Computed values

rev-vdW-DF2 run on Pd7In intermetallic (I4/mmm, #139) finished: DOS within ~0.2 eV of EF = 1.280 states/eV per atom
r2SCAN+SOC run on titanium lead germanide Ti8PbGe3 (Imm2, #44) finished: DOS within ~0.4 eV of EF = 0.743 states/eV per atom